Task: estimate the r2SCAN+rVV10 result for HfS2Te2W [Cm] (remark: doubtful: the cell and its end members may not have kept one structure).
Answer: energy of mixing from WHfTe4 and WHfS4 in the Cm structure -8.299 meV/atom